Compound & Case & Functional & Remark & Bonded O–Mo distance [angstrom] & d(O–Hf_surf) [angstrom] & Height relative to the topmost heavy atom of the surface before adsorption [angstrom] \\
\hline
fluorinated monoclinic HfO2(001) surface with 7.6 bridging F atoms per nm² & O atom (bonded to Mo, and to Hf of the surface) of intact adsorbed MoO2Cl2, adsorbed at a surface density of 0.95 × 10¹⁴ per cm² & r²SCAN+rVV10 & one of several forms of this termination; the surface is metastable, as it has a lower form; partly dissociated, with a bond stretched by over 18% & 1.76 & 2.21 & 0.9 \\